1. intermetallic Fe7Pt (#65): DFT (PBE) mass density 9.858 g/cm^3, mean nearest-neighbour distance 2.448 angstrom, unit cell dimension a 2.905 angstrom, b-axis length 4.210 angstrom, cell length c 16.14 angstrom, Pt-site bond length averaged over the 8 nearest neighbours 2.601 angstrom
2. Co4InGe (cobalt indium germanide) (#187): SevenNet-l3i5 (machine-learned potential) formation energy per atom 0.1 eV/atom